Calculated properties

Crystal  Space group  Functional  Energy of mixing from Fr2ZnCdAs2 and Fr2ZnCdSb2 in the P-6m2 structure [meV/atom]
Fr4Zn2Cd2Sb3As  Imm2  LC-ωPBE  30.04